Computed values

Crystal  Space group  Case  Method  Cell volume per atom [Å³/atom]
orthorhombic HfV₂C  Cmcm  -  MACE-MPA-0 (machine-learned potential)  13
tetragonal BeAg₂SnSe₄  I4̄2m  +1% (001) biaxial strain  r2SCAN  25